Calculated properties

* OH-covered β-Ga2O3(010) (terminal hydroxyl density 5.8 nm⁻², bridging hydroxyl density 5.8 nm⁻²), C atom (in C4H10Ga; bonded to 2 H, C and Ga; C-C 1.53 Å, C-Ga 1.99 Å) of the adsorbed product of the step O-H* + GaEt3 → O-GaEt2* + C2H6, adsorption density 0.73 nm⁻²: r2SCAN on r2SCAN+rVV10 geometries (remark: the product may have lower forms) C Bader charge (ground state) -0.36 e, Q_Bader of C (final state, incl. core-hole charge) -1.14 e, gain in QTAIM electron population of the adsorbate due to the core hole (exaggerates the charge transfer) 0.15
* α-cristobalite SiO2(101) with 4.9 single silanols per nm², C atom (in C6H18N3Ta; bonded to 3 H and N; one of 6 alike) of the adsorbed product of the step O-Ta(NMe2)4* + H → O-Ta(NMe2)3* + HNMe2 (earlier: Ta(NMe2)5 binds at O-H and loses NMe2 as HNMe2), coverage 0.61 per nm²: r2SCAN on r2SCAN+rVV10 geometries (remark: the product may have lower forms) C Bader charge (ground state) 0.41 e, Q_Bader of C (final state, incl. core-hole charge) -0.75 e, gain in QTAIM electron population of the adsorbate due to the core hole (exaggerates the charge transfer) 0.09, highest minus lowest initial-state C 1s core-level shift (CLS) among like atoms 0.21 eV
* pristine NiSi(010) in the Pnma setting with b as the smallest lattice parameter, C atom (bonded to 3 H and C; one of 4 alike) of intact adsorbed Hf(NEtMe)4, adsorption density 0.44 nm⁻²: r2SCAN on r2SCAN+rVV10 geometries (remark: the thin slab distorts; the surface is metastable, as it has a lower form) C Bader charge (ground state) 0.06 e, highest minus lowest initial-state C 1s core-level shift (CLS) among like atoms 0.38 eV
* bare Pt(111), C atom (in CH3; bonded to 3 H, and to Pt of the surface; one of 2 alike) of reacted InMe3 (split into CH3In (on Pt) and 2 × CH3 (on Pt)), coverage 0.94 per nm²: r2SCAN on r2SCAN+rVV10 geometries (remark: other products may be lower) C Bader charge (ground state) -0.11 e, Q_Bader of C (final state, incl. core-hole charge) -1.06 e, gain in QTAIM electron population of the adsorbate due to the core hole (exaggerates the charge transfer) 0.78, highest minus lowest initial-state C 1s core-level shift (CLS) among like atoms 0.11 eV